First-principles data

crystal & functional & surface d-band centre of Hf, referenced to the Fermi energy [eV] \\
\hline
(0001) facet of Hf & PBEsol & 1.63 \\